Calculated properties

PBEsol on HSE06 geometries gives Co on C's site in C (Fd-3m) (charge -2, spin 3/2, about Td symmetry, nucleus: C with 4 C at 1.54 to 1.56 Å, 2.95 Å from the atom with the most spin, mean of 12 alike) an isotropic ¹³C hyperfine coupling a of 2.57 MHz, an axial ¹³C hyperfine coupling b (A∥ = a + 2b) of 0.43 MHz and a net spin on the atom (in its Voronoi cell) of 0.011 electrons.
PBEsol on HSE06 geometries gives Be on Si's site next to Ti on Si's site in 4H-SiC (P63mc) (4H polytype, charge 0, spin 1, on the hexagonal site of Si and the quasi-cubic site of Si, about Cs symmetry, nucleus: C with 1 Be at 1.79 Å, 2 Si at 1.85 Å and 1 Ti at 2.01 Å, 3.03 Å from the atom with the most spin) an isotropic ¹³C hyperfine coupling a of 11.5 MHz, an axial ¹³C hyperfine coupling b (A∥ = a + 2b) of 8.64 MHz and a net spin on the atom (in its Voronoi cell) of 0.210 electrons.